DFT results

* RbCdAsCl₆ [P312, No. 149]: hybrid DFT (HSE06) calculated band gap 4.5 eV
* NaTl2CaBr5 [Cmc21]: r2SCAN+rVV10 calculated band gap 3.3 eV
* Cs2Hg3S4 [Ibam]: hybrid DFT (HSE06) calculated band gap 2.9 eV [experimental value: band gap 2.81 eV (direct)]
* Mn₅S₈ [F-43m, No. 216]: hybrid DFT (HSE06) calculated band gap 0.0 eV
* CuNi₃Se₆ [R3, No. 146]: DFT (r2SCAN) calculated band gap 0.0 eV
* Li₅TcN₄ [Pmmn, No. 59]: DFT (r2SCAN) calculated band gap 2.6 eV
* KTlSO₄ [P2₁/m, No. 11]: hybrid DFT (HSE06) calculated band gap 5.9 eV
* K₃PaU₃S₈ [R-3m, No. 166]: hybrid DFT (HSE06) calculated band gap 0.3 eV
* La₂IrSi [P2₁/m, No. 11]: DFT (r2SCAN) calculated band gap 0.0 eV
* Sr2CuZnO2Se2 [P3m1]: hybrid DFT (HSE06) calculated band gap 0.2 eV
* HfTiSb [P4/nmm]: DFT (r2SCAN) calculated band gap 0.0 eV
* Ca₂Zn₇ [R-3m, No. 166]: DFT (r2SCAN) calculated band gap 0.0 eV
* ordered W₀.₅Mo₀.₅NiP₂ [P-6m2, No. 187]: hybrid DFT (HSE06) calculated band gap 0.0 eV
* LiTlY₂S₄ [Cmcm, No. 63]: hybrid DFT (HSE06) calculated band gap 2.3 eV
* FrCeZnSe₃ [Cmcm, No. 63]: hybrid DFT (HSE06) calculated band gap 3.0 eV
* K₂AgCdCl₅ [Cmc2₁, No. 36]: hybrid DFT (HSE06) calculated band gap 3.7 eV
* CsLiSeO₃·2H₂O [Cm, No. 8]: DFT (r2SCAN) calculated band gap 5.0 eV
* Ca₇Sb₃N₂ [Cmmm, No. 65]: DFT (r2SCAN) calculated band gap 0.0 eV
* AgNb(PO₄)₂ [C2/m, No. 12]: DFT (r2SCAN) calculated band gap 1.9 eV
* Rb₄AuO [Cmcm, No. 63]: hybrid DFT (HSE06) calculated band gap 0.0 eV
* Cs2H2Po [C2/c]: hybrid DFT (HSE06) calculated band gap 3.2 eV
* Rb₃HoAc₂Te₆ [C2/m, No. 12]: hybrid DFT (HSE06) (remark: 4f levels left out) calculated band gap 2.4 eV
* Ba₈AuSb₅ [I-4, No. 82]: hybrid DFT (HSE06) calculated band gap 1.2 eV
* MnFeI₆ [C2/m, No. 12]: hybrid DFT (HSE06) calculated band gap 0.0 eV